LaYGa2 [P4/mmm, #123], (110) surface plane, 15.3 Å film
functional: r2SCAN meta-GGA
E_surf: 1.0 J/m^2